| Crystal | Symmetry | Case | Functional | Remark | Result |
|---|---|---|---|---|---|
| SiCl2F2/IrSi(011), Si-terminated, axes b < a < c | - | - | rev-vdW-DF2 | - | r_max(F–Si), adsorbate-internal bonds 1.59 Å; d(Si–Cl) in the adsorbate 2.02 Å |
| erbium- and tantalum-doped TiO2 anatase (1 Er and 1 Ta in place of titanium in 8 formula units) | - | lowest-energy configuration found, zero stress, space group P1, axes of the ideal anatase cell with a ≤ b | PBEsol on r²SCAN+rVV10 geometries | this method missed its lab check | ε_∞ along a 6.17; ε^∞_bb 6.01; ε^∞_cc 5.47 |
| loss of H⁺ from C6H5NO2 to give C6H4NO2⁻ in water | - | ligand, in any protonation state: picolinate | r²SCAN-D4/SMD//B3LYP-D4 with no outer waters and a literature proton hydration energy | the same calculation in ωB97M-V/SMD missed its lab check; the method's mean absolute error on like measurements is 3.4 log units | dissociation constant (pKa, 25 °C) 8.4 |
| c-In2O3 | - | S_O, spin-polarized, total moment 0 μB at charge state +4 and 1 μB at charge state +3, not the lowest-energy structure but a metastable one at charge state +4 | DFT-r2SCAN | the same atoms are lower as another defect; one charge is never the lowest (negative U); one vibration describes it poorly; one charge would lose its carrier to a band; the carrier changes its orbital on the way; the host also self-traps holes; from an extrapolated curve; such barriers missed their lab check, and real ones can be far lower | Marcus hole-capture barrier, q = +3 1.01 eV |
| the aqueous cleavage of the Si-C bond of Si(OH)3-CH3 (a cluster model of a low-k organosilicate) by HF with H3O⁺ | - | 3 further explicit waters, etchant at 1 mol/L, its parts already together, an alternative to the lowest path found, dissociative path | ωB97M-V/SMD//B3LYP-D4 | this method missed its lab check | effective activation Gibbs energy at 25 °C (maximum rise above the lowest preceding minimum, reactants included) 167.2 kJ mol⁻¹ |
| cyclo[C(CH3)(SiCl2)CHCHCHCH](ad) → CH3C5H4(ad) + SiCl2(ad) on PtSi(011) (Si-terminated, axes b < a < c) | - | - | RPBE//rev-vdW-DF2 | a much lower path may exist | activation energy from the adsorbed reactant 1.29 eV |
| Mg_Cu at the (211) twin boundary in θ-CuAl2 | - | solute at the most compressed Cu site of the GB, 1 atom per 0.74 nm² | DFT-r2SCAN | not checked against measurements; a lower, rearranged form isn't counted | segregation energy from substitutional solution in the CuAl2 bulk (negative when the solute is bound) -0.17 eV |
| hydroxylated (-111) surface of monoclinic ZrO2 with 4.5 bridging OH groups per nm² | - | band of the bend of OH bonded to Hf and Zr (the highest in wavenumber of 3 such; one mode per cell) at the reacting site after the step O-H* + HfCl4 → O-HfCl3* + HCl, simulation cell of 1.3 nm² | DFT-PBEsol | not checked against measurements; the product may have lower forms | infrared intensity I_⊥ (per cell, field perpendicular to the surface plane) 26 km/mol |
| the gas-phase reaction In(OEt)3 → InH(OEt)2 + MeCHO | - | - | PBE0-D3(BJ) | not checked against measurements | reaction enthalpy change, ΔH_rxn (298 K) 76.1 kJ mol⁻¹; ΔS_rxn at 298 K and 1 bar 165 J/(mol K) |
| V5P3 | P63/mcm | - | rev-vdW-DF2 | - | nearest-neighbour P-P distance 2.861 Å; shortest P-V interatomic distance 2.355 Å; nearest-neighbour V-V distance 2.393 Å |
| bare cubic TaN(100), distorted | - | MoO2Cl2 adsorbed, 1.54 nm² cell | r²SCAN+rVV10 | not checked against measurements; the ideal slab's distortion is peculiar to this cell | molecular adsorption energy (negative if bound) -6.75 eV |
| tetragonal (P42/nmc) Hf0.5Zr0.5O2 with La on 6.25% of the cation sites, Sc on 6.25% of the cation sites and compensating vacancies on 3.12% of the O sites | - | stress-free, one quasi-random Hf14Zr14La2Sc2O62 cell | r²SCAN+rVV10 | - | effective coordination of Sc atoms 5.9; average bond distance of Sc to its bonded neighbors 2.128 Å; effective coordination of O atoms 3.4; average bond distance of O to its bonded neighbors 2.155 Å |